DFT results

compound & symmetry & method & formation energy [eV per atom] \\
\hline
Ag$_{3}$SbO$_{4}$ & P4$_{1}$22, No. 91 & SevenNet-0 (machine-learned potential) & -0.68 \\
LaCoNiGa$_{5}$ & Imm2, No. 44 & HSE06 & -0.48 \\